DFT results

With PET-OMat-S (machine-learned potential), we obtain for In2GaNAs2 (Cm) (remark: without LO-TO splitting) a maximum zone-center phonon frequency (no LO-TO splitting) of 531 1/cm. Calculations on Sn$_3$SSe$_2$ (P-3m1, trigonal) (at p = 4.5 GPa) with MACE-MPA-0 (machine-learned potential) (remark: without LO-TO splitting) yield a maximum zone-center phonon frequency (no LO-TO splitting) of 211 1/cm. Calculations on PbSi$_4$C$_5$ (I-4, tetragonal) with SevenNet-l3i5 (machine-learned potential) (remark: without LO-TO splitting) yield a maximum zone-center phonon frequency (no LO-TO splitting) of 735 1/cm. Calculations on ZnHgSTe (R3m, rhombohedral) with DFT-r2SCAN (remark: without LO-TO splitting) yield a maximum zone-center phonon frequency (no LO-TO splitting) of 294 1/cm. Calculations on AuI (P42/ncm) with PBE+D3(BJ) (remark: without LO-TO splitting) yield a maximum zone-center phonon frequency (no LO-TO splitting) of 199 1/cm. Calculations on SnZnPSb (Pmm2, orthorhombic) with PET-OMat-S (machine-learned potential) (remark: without LO-TO splitting) yield a maximum zone-center phonon frequency (no LO-TO splitting) of 275 1/cm. With MACE-MPA-0 (machine-learned potential), we obtain for Ge$_3$ZrHf$_2$O$_9$ (P4/mmm, tetragonal) (remark: without LO-TO splitting) a maximum zone-center phonon frequency (no LO-TO splitting) of 789 1/cm. With SevenNet-l3i5 (machine-learned potential), we obtain for Sn$_2$Mg$_2$S$_3$Se (Cm, monoclinic) (remark: without LO-TO splitting) a maximum zone-center phonon frequency (no LO-TO splitting) of 300 1/cm.